DFT results

alpha-alumina [R-3c], Ni interstitial defect (Ni_i), charge -1, spin 1/2, about C1 symmetry, nucleus: Al with 5 O at 1.83 to 2.07 Å and 1 Ni at 2.28 Å, 2.28 Å from the atom with the most spin
functional: HSE06
remark: this charge is never the stable one; the isotropic part lacks core polarization
²⁷Al principal hyperfine constant A_ii (smallest in magnitude): 443 MHz
intermediate-magnitude principal component of A(²⁷Al): 443 MHz
largest-magnitude principal value of the ²⁷Al hyperfine tensor: 482 MHz

SiH2I2 adsorbate on delta-Ni2Si(100) indexed with b < a < c, Ni termination, precovered with CO at 5.7 nm⁻², supercell area of 1.05 nm²
functional: optB88-vdW//rev-vdW-DF2
remark: the same calculation in rev-vdW-DF2 missed its lab check on clean surfaces; the layer rearranges into a higher form than its reference, and a lower one may exist; it may split as it lands; an adsorbate has partly split; an adsorbed state may be short-lived
E_ads − E_ads(clean surface), positive if weaker: 0.85 eV

ordered AlSb0.125As0.875 [F-43m], C interstitial defect (C_i), alloy with ordered site occupancies
functional: DD-RSH-CAM
nearest-neighbor C-As distance (charge state +1): 1.83 angstrom
nearest-neighbor C-As distance (charge state 0): 1.85 angstrom
nearest-neighbor C-As distance (charge state -1): 1.93 angstrom
nearest-neighbor C-Al distance (charge state -2): 1.92 angstrom

an O vacancy near the interface of Al2O3 on 4H-SiC(0001), 2.9 Å into the amorphous Al2O3 from interface 1, the Si face, (0001), of 4H-SiC against Al2O3, total charge +1, reaction: H in the O vacancy → the vacancy + H on a nearby anion
functional: HISS + transition-state theory with a kT/h prefactor
remark: one path at one site in one model; not checked against measurements
log10 of the ZPE-corrected forward rate constant in s⁻¹ at 125 °C: -17.2
log10 of the ZPE-corrected forward rate constant in s⁻¹ at 400 °C: -4.7
log10(k_reverse [s⁻¹]) at 125 °C, incl. ZPE: -1.0
log10(k_reverse [s⁻¹]) at 400 °C, incl. ZPE: 4.9

amorphous In-Ga-Zn oxide (In:Ga:Zn = 2:3:1), O atom (bonded to 1 In, 1 Ga and 1 Zn; 3.84 Å from the defect) at interstitial H (charge -1; as H on metal; nearest metals Ga at 1.7 Å, In at 2.2 Å, Ga at 2.8 Å, Zn at 2.9 Å and In at 3.0 Å)
functional: r2SCAN
remark: such values missed their lab check; a learned potential made the glass; usually not the lowest form at this charge; includes a lasting rearrangement of the glass
¹⁷O quadrupole coupling constant (C_Q): 4.46 MHz
electric field gradient asymmetry parameter: 0.17

monoclinic HfO2 [P21/c], Mg on Hf's site next to Nb on Hf's site, in its lowest form at each charge
functional: HSE06
remark: not checked against measurements
change in defect formation energy at -1.5% volumetric strain under hydrostatic deformation, charge state -1, Fermi level at the VBM: -64 meV
change in defect formation energy at +1.5% volumetric strain under hydrostatic deformation, charge state -1, Fermi level at the VBM: 73 meV
strain-induced shift in formation energy under -2% in-plane biaxial strain on (001), q = -1, E_F = E_VBM: -103 meV
strain-induced shift in formation energy under +2% in-plane biaxial strain on (001), q = -1, E_F = E_VBM: 62 meV
formation energy change ΔE_form at the VBM for defect charge -1 (uniaxial stress ∥ [100], -1% strain): 19 meV
formation energy change ΔE_form at the VBM for defect charge -1 (uniaxial stress ∥ [100], +1% strain): -18 meV

reaction Ti(NH3)CpCl2* → Ti(NH3)CpCl* + Cl* on N/Ti-terminated TiN(100)
functional: harmonic transition-state theory on optB88-vdW//rev-vdW-DF2
remark: the same calculation in rev-vdW-DF2 missed its lab check on barriers
base-10 logarithm of the forward reaction rate constant in s⁻¹ at 200 °C: 10.7
base-10 logarithm of the forward reaction rate constant in s⁻¹ at 300 °C: 11.1
base-10 logarithm of the forward reaction rate constant in s⁻¹ at 400 °C: 11.3

reaction in which peracetic acid oxidizes the Si–Ge bond of the SiGe model cluster Si(GeH3)(SiH3)(OH)–GeH3 in water, with 3 extra explicit solvent waters and 1 molar etchant, an alternative (concerted oxidation) to the lowest-lying pathway found
functional: r2SCAN-D4/SMD//B3LYP-D4
remark: this method missed its lab check; a structure keeps a stray imaginary mode; ωB97M-V's barriers for Ge and SiGe are far above those from measured etch rates
overall free-energy barrier ΔG‡ (25 °C, largest climb from the reactants or any earlier minimum): 52.3 kJ mol⁻¹

a-In-Ga-O (cation ratio In:Ga = 1:5), Ga atom (neighbours O at 1.83, 1.97, 1.99, 2.00, 2.08 and 2.26 Å; nearest metal Ga at 2.83 Å; 2.69 Å from the defect) at interstitial H (charge +1; as a hydroxyl; nearest metals Ga at 2.4 Å, Ga at 2.6 Å, Ga at 2.7 Å, In at 2.8 Å and In at 2.9 Å)
functional: r2SCAN ΔSCF
remark: not checked against measurements; a learned potential made the glass; without the cell's charged background, about 0.2 eV higher per unit of positive charge
Ga 2p XPS binding energy shift vs. the mean over Ga atoms in the defect-free film: -0.08 eV

m-zirconia, Ta substituting for Zr next to N substituting for O (Ta_Zr–N_O), charge +1, spin 1/2, on the O site with 3 Zr at a mean 2.09 Å, about C1 symmetry, nucleus: N with 1 Ta at 2.03 Å and 2 Zr at 2.18 to 2.25 Å, part of the defect and with the most spin
functional: HSE06
remark: this charge is never the stable one
N_p↑ − N_p↓ in the atom's PAW sphere: 0.516 electrons

gas-phase ion-pair formation e⁻ + Mo(NtBu)(NMe2)2 → Mo(NtBu)(NMe2)⁻ + NMe2⁺ (rearranged) + e⁻
functional: r2SCAN-D4//ωB97X-D3(BJ)
remark: not checked against measurements; a ground state's spin is unsure
thermochemical threshold at 0 K: 8.34 eV

HfZrO4 [Pc], Co on Hf's site, polar orthorhombic phase, Hf and Zr in alternate (001) planes, charge 0, spin 5/2, about C1 symmetry, nucleus: O with 1 Hf at 2.02 Å, 1 Co at 2.09 Å and 1 Zr at 2.12 Å, 2.09 Å from the atom with the most spin
functional: r2SCAN on HSE06 geometries
remark: a lower, rearranged state exists; in a test radical the isotropic part was over 25% off the all-electron value
isotropic ¹⁷O hyperfine constant A_iso: -13.0 MHz
anisotropic ¹⁷O hyperfine coupling constant b (A∥ = a + 2b): -3.93 MHz

the aqueous reaction Si(OH)2(OSiH3)(CH2NH2) + H2O → Si(OH)3(CH2NH2) + SiH3(OH), undissociated molecules at 1 mol/L in pure water, no explicit solvent
functional: r2SCAN-D4/SMD//B3LYP-D4
remark: checked against only a few measurements
Δ_rG(25 °C): 5.5 kJ mol⁻¹

copper [Fm-3m], pair of substitutional Mn and Ti atoms on the Cu sublattice, 108-site supercell, pair separation 3.56 Å, lattice-site separation 3.57 Å, 4 common host neighbors
functional: RPBE on rescaled r2SCAN geometries
remark: the same calculation in r2SCAN missed its lab check on indium's pairs in Cu and Ag
binding energy (positive for attraction): 0.044 eV

SiH3SiHSiH3 adsorbed on Si-terminated tetragonal WSi2(112) precovered with 14.5 Si per nm², 1.24 nm² cell
functional: rev-vdW-DF2
remark: this method missed its lab check on clean surfaces; an adsorbed state may be short-lived; the search may have missed a lower arrangement of the layer
reaction energy of formation from gaseous SiH4 and gaseous H2: -1.17 eV
E_ads − E_ads(clean surface), positive if weaker: -0.04 eV

AlH3(N(CH3)3) adsorbed on Al-terminated D023-ZrAl3(110)
functional: r2SCAN+rVV10//rev-vdW-DF2
remark: the same calculation in rev-vdW-DF2 missed its lab check; some starts fell apart, so it may be short-lived
E_ads (negative if bound): -1.93 eV
formation energy relative to Al(s), CH4(g), NH3(g) and H2(g): 1.00 eV